Q: What does PBE give for InAlPSb [P3m1] (on the lattice of GaAlPSb)?
A: The avg. NN distance rNN is 2.486 Å and the In-site bond length averaged over the 4 nearest neighbours is 2.632 Å.